Simulation summary

compound	symmetry	functional	mean Bader charge (Y) [e]	mean Bader charge (Mn) [e]	mean Bader charge (B) [e]
B4 Mn1 Y1	Pbam	r²SCAN	1.76	0.70	-0.61